First-principles data

IrRuSe₆Sr (P312, No. 149) by PET-OMat-S (machine-learned potential) -> frequency of the lowest Γ-point optical mode (negative values denote imaginary frequencies) -25.52 1/cm
S₄SnW (P1, No. 1) by r2SCAN+rVV10 -> volume 21 Å³/atom
Cu₇Ti (Fm3̄m, No. 225) by DFT-r2SCAN -> DOS within ~0.2 eV of EF 0.670 states/eV per atom, electron spin polarization in an energy window around EF 56.79 %, maximum local spin moment 0.731 μB
CdHg₃Se₃Te (R3m, No. 160) by DFT-PBEsol -> bulk modulus B0 48 GPa